| Compound | Space group | Functional | Lattice parameter a [Å] | b lattice parameter [Å] | Cell length c [Å] | Crystallographic density Dx [g cm⁻³] | Mean nearest-neighbour (NN) spacing [Å] | Angle β between the conventional lattice vectors a and c [degrees] |
|---|---|---|---|---|---|---|---|---|
| Hf4ZrS5Se5 | Cm | HSE06+D3 | 13.93 | 3.686 | 14.17 | 6.209 | 2.575 | 91.44 |